Computed values

When PbCs2GeBr6 [P4/mmm, no. 123] is calculated with GGA-PBE, the theoretical density is 4.296 g/cm³, the average nearest-neighbor distance is 3.089 Å, the a is 5.845 Å, the length of lattice vector c is 11.60 Å and the average distance from the Br site to its 2 nearest neighbors is 2.915 Å.
We ran GGA-PBE on Al3Hf3C5 [P6_3/mmc, no. 194] and found that its theoretical density is 8.521 g/cm³, its average nearest-neighbor distance is 2.134 Å, its a is 3.328 Å, its length of lattice vector c is 27.48 Å and its average distance from the Hf site to its 6 nearest neighbors is 2.367 Å.
We ran r2SCAN meta-GGA on HgBe3O4 [I-42m, no. 121] and found that its theoretical density is 6.743 g/cm³, its average nearest-neighbor distance is 1.751 Å, its a is 4.255 Å, its length of lattice vector c is 7.935 Å and its average distance from the Hg site to its 4 nearest neighbors is 2.151 Å.
We ran GGA-PBE on GaInPSb [I-4m2, no. 119] and found that its theoretical density is 4.973 g/cm³, its average nearest-neighbor distance is 2.566 Å, its a is 8.587 Å and its length of lattice vector c is 12.22 Å.
When Ni2PBr [R3m, no. 160] is calculated with GGA-PBE, the theoretical density is 5.140 g/cm³, the average nearest-neighbor distance is 2.207 Å, the a is 3.602 Å, the length of lattice vector c is 19.69 Å and the avg. 1NN shell distance (Ni site) is 2.243 Å.
When LaB5P [P4mm, no. 99] is calculated with GGA-PBE, the theoretical density is 4.312 g/cm³, the average nearest-neighbor distance is 1.889 Å, the a is 4.194 Å, the length of lattice vector c is 4.903 Å and the average distance from the La site to its 24 nearest neighbors is 3.287 Å.
We ran GGA-PBEsol on MoZrN2 [P4/mmm, no. 123] and found that its theoretical density is 8.250 g/cm³, its average nearest-neighbor distance is 2.209 Å, its a is 3.123 Å, its length of lattice vector c is 4.439 Å and its average distance from the Zr site to its 6 nearest neighbors is 2.212 Å.
When CoAgK2F6 [Fm-3m, no. 225] (+1% (001) biaxial strain) is calculated with GGA-PBE, the theoretical density is 3.756 g/cm³.
When PdPtGe [P-62m, no. 189] is calculated with GGA-PBE, the theoretical density is 13.18 g/cm³, the average nearest-neighbor distance is 2.538 Å, the a is 6.680 Å, the length of lattice vector c is 3.660 Å and the average distance from the Pt site to its 4 nearest neighbors is 2.517 Å.
When Hf3PbBa2O9 [P4/mmm, no. 123] is calculated with GGA-PBE, the theoretical density is 8.769 g/cm³, the average nearest-neighbor distance is 2.260 Å, the a is 4.186 Å, the length of lattice vector c is 12.55 Å and the average distance from the Pb site to its 12 nearest neighbors is 2.949 Å.
We ran GGA-PBE on Co3Pt3Fe2 [P-4m2, no. 115] and found that its theoretical density is 13.83 g/cm³, its average nearest-neighbor distance is 2.605 Å, its a is 3.743 Å, its length of lattice vector c is 7.487 Å and its average distance from the Co site to its 12 nearest neighbors is 2.635 Å.
When romarchite (tin monoxide) is calculated with PBE+D3(BJ), the theoretical density is 6.426 g/cm³, the average nearest-neighbor distance is 2.241 Å, the a is 3.834 Å, the length of lattice vector c is 4.735 Å and the shortest distance between tin and a neighbouring atom is 2.241 Å. When it is measured, the density is 6.45 g/cm³ (tP4) and a = 3.802, c = 4.836 Å (tetragonal).
When Al3Rh [P-6m2, no. 187] is calculated with GGA-PBEsol, the theoretical density is 5.039 g/cm³, the average nearest-neighbor distance is 2.595 Å, the a is 2.903 Å, the length of lattice vector c is 8.299 Å and the average distance from the Rh site to its 6 nearest neighbors is 2.520 Å.
When Ca6N2SbAs [Fm-3m, no. 225] (-2.4% (110) biaxial strain) is calculated with GGA-PBE, the theoretical density is 3.575 g/cm³, the average nearest-neighbor distance is 2.566 Å, the shortest As–neighbor distance in the first coordination shell is 3.329 Å, the longest As–neighbour distance in the first coordination sphere is 3.447 Å and the perpendicular strain ε_⊥ along the (110) normal is 1.044 %.
When K2SnCl6 [Fm-3m] is calculated with DFT-LDA, the theoretical density is 3.025 g/cm³, the average nearest-neighbor distance is 2.642 Å, the a is 9.653 Å and the average distance from the Sn site to its 6 nearest neighbors is 2.421 Å. Experiment gives K2SnCl6 (Fm-3m) a density of 2.71 g/cm³ (cubic) and a = 9.98 Å (K2PtCl6 type).
When Cu3O2Se [P-6m2, no. 187] is calculated with GGA-PBEsol, the theoretical density is 6.255 g/cm³, the average nearest-neighbor distance is 1.933 Å, the a is 3.466 Å, the length of lattice vector c is 15.39 Å and the avg. 1NN shell distance (O site) is 2.022 Å.
We ran r2SCAN meta-GGA on CuW [R-3m, no. 166] and found that its theoretical density is 14.53 g/cm³, its average nearest-neighbor distance is 2.687 Å, its a is 2.687 Å, its length of lattice vector c is 13.56 Å and its average distance from the W site to its 12 nearest neighbors is 2.714 Å.
When InBi2N3 [I4/mmm, no. 139] is calculated with GGA-PBE, the theoretical density is 9.743 g/cm³, the average nearest-neighbor distance is 2.264 Å, the a is 3.564 Å, the length of lattice vector c is 15.43 Å and the average distance from the Bi site to its 6 nearest neighbors is 2.606 Å.
We ran GGA-PBE on Ir2Si [P6_3/mmc, no. 194] and found that its theoretical density is 16.41 g/cm³, its average nearest-neighbor distance is 2.528 Å, its a is 4.185 Å, its length of lattice vector c is 5.503 Å and its avg. 1NN shell distance (Ir site) is 2.713 Å. In experiments on Ir2Si (Pnma), the density is 17.066 g/cm³ (X-ray).
When FeSrCO2 [P4/mmm, no. 123] (AFM stacking of FM (110) layers) is calculated with GGA-PBE, the theoretical density is 5.246 g/cm³ and the average nearest-neighbor distance is 2.077 Å.
We ran GGA-PBE on V2HfC3 [C2/m, no. 12] and found that its theoretical density is 8.541 g/cm³, its average nearest-neighbor distance is 2.128 Å, its a is 5.325 Å, its b-axis length is 9.221 Å, its length of lattice vector c is 5.316 Å and its conventional unit-cell parameter β is 109.5 deg.
We ran GGA-PBE on TaNb5C5 [Cm] and found that its theoretical density is 8.711 g/cm³, its average nearest-neighbor distance is 2.150 Å, its a is 5.491 Å, its b-axis length is 9.501 Å, its length of lattice vector c is 5.477 Å and its conventional unit-cell parameter β is 109.7 deg.
We ran PBE+D3(BJ) on GaInS2 [R3m, no. 160] and found that its theoretical density is 4.353 g/cm³, its average nearest-neighbor distance is 2.442 Å, its a is 3.724 Å, its length of lattice vector c is 23.70 Å and its average distance from the S site to its 3 nearest neighbors is 2.442 Å.
We ran GGA-PBEsol on Ti2Zr [I4/mmm, no. 139] and found that its theoretical density is 5.617 g/cm³, its average nearest-neighbor distance is 2.797 Å, its a is 3.450 Å, its length of lattice vector c is 9.289 Å and its average distance from the Ti site to its 13 nearest neighbors is 3.041 Å.